Calculated properties

[r2SCAN on HSE06 geometries] cubic Y2O3 in Ia-3, Al on Y's site next to Zr on Y's site, charge 0, spin 1/2, on the Y site with 6 O at a mean 2.28 Å and the Y site with 6 O at a mean 2.28 Å, about C1 symmetry, nucleus: Y with 6 O at 2.24 to 2.39 Å, 3.84 Å from the atom with the most spin (remark: hardly checked against measurements for such a metal; the orbital term is left out, and may be large; the isotropic part lacks core polarization): isotropic part of the ⁸⁹Y hyperfine tensor = -15.6 MHz, A_dip(⁸⁹Y) (A∥ = A_iso + 2A_dip) = -2.40 MHz